First-principles data

Q: What does transition-state theory with Eckart tunneling on PBE0-D3(BJ)//ωB97X-D3(BJ) give for the gas-phase formation of SnCl2I2 and HCl from SnCl3I and HI by protonolysis (remark: the same calculation in ωB97M-V missed its lab check on rates)?
A: The decadic logarithm of the reaction rate constant in cm³ per molecule per second at 100 °C in the high-pressure limit is -21.2, the decadic logarithm of the reaction rate constant in cm³ per molecule per second at 200 °C in the high-pressure limit is -19.5, the decadic logarithm of the reaction rate constant in cm³ per molecule per second at 300 °C in the high-pressure limit is -18.4 and the decadic logarithm of the reaction rate constant in cm³ per molecule per second at 400 °C in the high-pressure limit is -17.5.

Task: estimate the transition-state theory with Eckart tunneling on PW6B95-D3(BJ)//ωB97X-D3(BJ) result for the reaction Ti(N(CH3)2)4(g) + SiH2Cl2(g) → Ti(N(CH3)2)3(SiHCl2)(g) + HN(CH3)2(g) (remark: not checked against measurements; part of the path wasn't followed, so the barrier may be higher).
Answer: decadic logarithm of the reaction rate constant in cm³ per molecule per second at 100 °C in the high-pressure limit -24.5, decadic logarithm of the reaction rate constant in cm³ per molecule per second at 200 °C in the high-pressure limit -22.7, decadic logarithm of the reaction rate constant in cm³ per molecule per second at 300 °C in the high-pressure limit -21.4 and decadic logarithm of the reaction rate constant in cm³ per molecule per second at 400 °C in the high-pressure limit -20.5

Task: estimate the transition-state theory with Eckart tunneling on PW6B95-D3(BJ)//ωB97X-D3(BJ) result for the gas-phase abstraction pathway from SiH3N(CH3)2 + O to SiH3N(CH2)(CH3) + OH.
Answer: decadic logarithm of the reaction rate constant in cm³ per molecule per second at 100 °C in the high-pressure limit -9.6, decadic logarithm of the reaction rate constant in cm³ per molecule per second at 200 °C in the high-pressure limit -9.9, decadic logarithm of the reaction rate constant in cm³ per molecule per second at 300 °C in the high-pressure limit -10.2 and decadic logarithm of the reaction rate constant in cm³ per molecule per second at 400 °C in the high-pressure limit -10.4

Q: What does transition-state theory with Eckart tunneling on PW6B95-D3(BJ)//ωB97X-D3(BJ) give for the gas-phase formation of Ni(CH2CHCH2)(CH3CH2O) and CH3CHCH2 from Ni(CH2CHCH2)2 and CH3CH2OH by protonolysis (remark: the same calculation in ωB97M-V missed its lab check on rates)?
A: The decadic logarithm of the reaction rate constant in cm³ per molecule per second at 100 °C in the high-pressure limit is -22.1, the decadic logarithm of the reaction rate constant in cm³ per molecule per second at 200 °C in the high-pressure limit is -20.5, the decadic logarithm of the reaction rate constant in cm³ per molecule per second at 300 °C in the high-pressure limit is -19.5 and the decadic logarithm of the reaction rate constant in cm³ per molecule per second at 400 °C in the high-pressure limit is -18.8.

Q: What does transition-state theory with Eckart tunneling on PW6B95-D3(BJ)//ωB97X-D3(BJ) give for the gas-phase abstraction Ru(acac)3 + CH3 → Ru(CH3C(O)CHC(CH2)O)(acac)2 + CH4 (acac: acetylacetonate) (remark: not checked against measurements)?
A: The decadic logarithm of the reaction rate constant in cm³ per molecule per second at 100 °C in the high-pressure limit is -16.7, the decadic logarithm of the reaction rate constant in cm³ per molecule per second at 200 °C in the high-pressure limit is -16.2, the decadic logarithm of the reaction rate constant in cm³ per molecule per second at 300 °C in the high-pressure limit is -15.7 and the decadic logarithm of the reaction rate constant in cm³ per molecule per second at 400 °C in the high-pressure limit is -15.4.

Q: What does transition-state theory with Eckart tunneling on r2SCAN-D4//ωB97X-D3(BJ) give for the gas-phase ligand exchange SnCl2 + SiF4 → SnClF + SiClF3 (remark: not checked against measurements)?
A: The decadic logarithm of the reaction rate constant in cm³ per molecule per second at 100 °C in the high-pressure limit is -22.3, the decadic logarithm of the reaction rate constant in cm³ per molecule per second at 200 °C in the high-pressure limit is -20.5, the decadic logarithm of the reaction rate constant in cm³ per molecule per second at 300 °C in the high-pressure limit is -19.4 and the decadic logarithm of the reaction rate constant in cm³ per molecule per second at 400 °C in the high-pressure limit is -18.6.

Task: estimate the transition-state theory with Eckart tunneling on PW6B95-D3(BJ)//ωB97X-D3(BJ) result for RuH2(PF3)3 + CH3CH2I → RuH2(C2H5)I(PF3)3 (gas phase, oxidative addition) (remark: the same calculation in ωB97M-V missed its lab check on rates; may be far slower at low pressure; backside and radical paths weren't searched).
Answer: decadic logarithm of the reaction rate constant in cm³ per molecule per second at 100 °C in the high-pressure limit -25.4, decadic logarithm of the reaction rate constant in cm³ per molecule per second at 200 °C in the high-pressure limit -23.5, decadic logarithm of the reaction rate constant in cm³ per molecule per second at 300 °C in the high-pressure limit -22.2 and decadic logarithm of the reaction rate constant in cm³ per molecule per second at 400 °C in the high-pressure limit -21.3

Q: What does transition-state theory with Eckart tunneling on PW6B95-D3(BJ)//ωB97X-D3(BJ) give for the gas-phase protolysis Cu(P(CH3)3)Cp + HCl → Cu(P(CH3)3)Cl + CpH (remark: the same calculation in ωB97M-V missed its lab check on rates)?
A: The decadic logarithm of the reaction rate constant in cm³ per molecule per second at 100 °C in the high-pressure limit is -14.5, the decadic logarithm of the reaction rate constant in cm³ per molecule per second at 200 °C in the high-pressure limit is -14.3, the decadic logarithm of the reaction rate constant in cm³ per molecule per second at 300 °C in the high-pressure limit is -14.2 and the decadic logarithm of the reaction rate constant in cm³ per molecule per second at 400 °C in the high-pressure limit is -14.1.

Task: estimate the transition-state theory with Eckart tunneling on CCSD(T)//ωB97X-D3(BJ) result for the gas-phase abstraction pathway from Al(CH3)2Cl + Br to Al(CH2)(CH3)Cl + HBr (remark: this method's rates of abstraction were about tenfold off measurements; the pair may be trapped as a complex; its basis overbinds saddles with such heavy atoms, so the barrier is probably too low).
Answer: decadic logarithm of the reaction rate constant in cm³ per molecule per second at 100 °C in the high-pressure limit -16.5, decadic logarithm of the reaction rate constant in cm³ per molecule per second at 200 °C in the high-pressure limit -15.4, decadic logarithm of the reaction rate constant in cm³ per molecule per second at 300 °C in the high-pressure limit -14.6 and decadic logarithm of the reaction rate constant in cm³ per molecule per second at 400 °C in the high-pressure limit -14.0

Q: What does transition-state theory with Eckart tunneling on PW6B95-D3(BJ)//ωB97X-D3(BJ) give for the gas-phase formation of Sn(CH3CH2O)Cl3 and HCl from SnCl4 and CH3CH2OH by protonolysis (remark: the same calculation in ωB97M-V missed its lab check on rates)?
A: The decadic logarithm of the reaction rate constant in cm³ per molecule per second at 100 °C in the high-pressure limit is -21.0, the decadic logarithm of the reaction rate constant in cm³ per molecule per second at 200 °C in the high-pressure limit is -19.6, the decadic logarithm of the reaction rate constant in cm³ per molecule per second at 300 °C in the high-pressure limit is -18.7 and the decadic logarithm of the reaction rate constant in cm³ per molecule per second at 400 °C in the high-pressure limit is -18.0.

Task: estimate the transition-state theory with Eckart tunneling on ωB97M-V//ωB97X-D3(BJ) result for the gas-phase reaction of AlF3 with CH3C(O)OH to form Al(CH3C(O)O)F2 by proton transfer and HF elimination (remark: this method missed its lab check on rates; in ωB97M-V at 300 °C it's limited by collisions, so only an upper bound; overstated, as the saddle lies below the reactants; the pair may be trapped as a complex).
Answer: decadic logarithm of the reaction rate constant in cm³ per molecule per second at 100 °C in the high-pressure limit -9.4, decadic logarithm of the reaction rate constant in cm³ per molecule per second at 200 °C in the high-pressure limit -9.4, decadic logarithm of the reaction rate constant in cm³ per molecule per second at 300 °C in the high-pressure limit -9.6 and decadic logarithm of the reaction rate constant in cm³ per molecule per second at 400 °C in the high-pressure limit -10.0

Q: What does transition-state theory with Eckart tunneling on ωB97M-V//ωB97X-D3(BJ) give for the gas-phase ligand exchange Ir(acac)(cod) + Al(CH3)3 → Ir(CH3)(cod) + Al(acac)(CH3)2 (acac: acetylacetonate, cod: 1,5-cyclooctadiene) (remark: not checked against measurements; a lower saddle may exist; overstated, as the saddle lies below the reactants; the pair may be trapped as a complex)?
A: The decadic logarithm of the reaction rate constant in cm³ per molecule per second at 100 °C in the high-pressure limit is -9.6, the decadic logarithm of the reaction rate constant in cm³ per molecule per second at 200 °C in the high-pressure limit is -10.4, the decadic logarithm of the reaction rate constant in cm³ per molecule per second at 300 °C in the high-pressure limit is -11.3 and the decadic logarithm of the reaction rate constant in cm³ per molecule per second at 400 °C in the high-pressure limit is -11.9.